Calculated properties

* Bi₃SbGe₂O₁₀ in P1, #1: MACE-MPA-0+D3(BJ) (machine-learned potential) formation energy -1.7 eV per atom
* V₂MnNi₃Ga₂ in Pn-3m, #224: DFT-PBEsol formation energy -0.3 eV per atom
* In₅N₂As₂Sb in R3m, #160: PET-OMAD-S (machine-learned potential) formation energy 0.2 eV per atom
* Cu₄Pd₂AuSn in Amm2, #38: BLYP (remark: doubtful: it includes the strain energy of another functional's geometry) formation energy 0.0 eV per atom
* AgSCO₃F₃ in R-3, #148, ultrathin sheet, layer number N = 1: r²SCAN+D4 (remark: doubtful: it includes the strain energy of another functional's geometry) formation energy -1.3 eV per atom
* CaMnFeSi2 in I-4m2: DFT-PBEsol formation energy -0.5 eV per atom
* La₂AlGaO₆ in P2₁/c, #14: DFT-r2SCAN formation energy -3.3 eV per atom
* Zr₂V₃Ir in R-3m, #166: DFT-HSE06 formation energy -0.5 eV per atom
* W3NbMo2Pt2 in I212121: DFT-r2SCAN (remark: doubtful: it includes the strain energy of another functional's geometry) formation energy 0.0 eV per atom
* Gd₂Mo₃O₁₂ (gadolinium molybdate) in P-42₁m, #113: DFT-PBEsol formation energy -2.5 eV per atom
* Zr₅Cu₂Al in I4/mmm, #139: PET-MAD-S 1.6 (machine-learned potential) formation energy -0.2 eV per atom
* CaOBr in C2/m, #12: MACE-MPA-0+D3(BJ) (machine-learned potential) formation energy -2.3 eV per atom
* W₂B (tungsten hemiboride) in I4/mcm, #140: DFT-PBEsol formation energy -0.3 eV per atom; vs lab value: formation enthalpy = -65.3 kJ/mol (tetragonal C16 CuAl2-type, 298 K)
* B19 TiPt: r²SCAN-L (remark: doubtful: it includes the strain energy of another functional's geometry) formation energy -0.9 eV per atom
* CuC₄NH₃I in P-1, #2: mBEEF (remark: doubtful: it includes the strain energy of another functional's geometry) formation energy -0.1 eV per atom
* Ti3Nb2Ru5 in P4/mmm: vdW-DF3-opt2 (remark: doubtful: it includes the strain energy of another functional's geometry) formation energy -0.5 eV per atom